Simulation summary

ordered Cd0.5Zn0.5Te (C2/m) by DFT-r2SCAN => D_calc 6.74 g cm⁻³, energy relative to competing phases 253 meV atom⁻¹, atomisation energy per atom 2.09 eV per atom
NdNi2Al5 (Immm) by DFT-r2SCAN (remark: 4f moments left out) => net spin moment 0.00 μB per atom
AuNb4 (Fmmm) by DFT-r2SCAN => V/N 17.8 Å3/atom
Ti5Si3 (P63/mcm) by RPBE => energy of hydrogen adsorption with the revised Perdew–Burke–Ernzerhof (RPBE) functional -1.20 eV
(001)-oriented CuCoCe2Ge4 surface (Amm2) by RPBE => RPBE molecular adsorption energy of CO2 -0.24 eV
FeCu3Al4 (P4/mmm) by DFT-r2SCAN => net spin moment 0.00 μB per atom
CrMgLa2O6 (P-1), He interstitial by DFT-r2SCAN => ΔM_tot of the cell on adding one He atom 0.00 μB
Zr2Hf2O (P4/mmm), Cl interstitial by DFT-r2SCAN => binding energy (BE) of one additional Cl atom 0.55 eV, ΔV_rel(Cl_i) 13.5 Å³, ΔM_tot of the cell on adding one Cl atom 0.00 μB
Ba5Sn3 (I4/mcm) by DFT-r2SCAN => K0 23 GPa
BeZn2O3 (Imm2) by DFT-r2SCAN => V/N 9.9 Å3/atom
Ni16Mg6Ge7 (Fm-3m) by DFT-r2SCAN => net spin moment 0.00 μB per atom
ordered Cd0.5Zn0.5SnAs2 (I-4) by DFT-r2SCAN => V/N 26.8 Å3/atom
(001)-oriented CuGe2As3 surface (Cc) by DFT-r2SCAN (remark: on the As side of (001), next to As) => activation barrier Ea for dissociative adsorption of H2(g) calculated with the r2SCAN functional 0.45 eV, final-state energy for H2 dissociation onto adjacent sites (r2SCAN) -1.03 eV, r2SCAN transition-state energy for H2 dissociation 0.45 eV
(1-11)-oriented Ni7Hf3 surface (P-1), nonmagnetic calculation by DFT-r2SCAN => surface energy per unit area 2.42 J/m2
In2SrAs2 (P63/mmc) by DFT-HSE06 => computed minimum direct band gap 0.27 eV, computed electronic band gap Eg with SOC included 0.25 eV
CuRb4Si2O7 (P-1) by DFT-r2SCAN => D_calc 3.68 g cm⁻³, energy relative to competing phases 1 meV atom⁻¹, atomisation energy per atom 4.83 eV per atom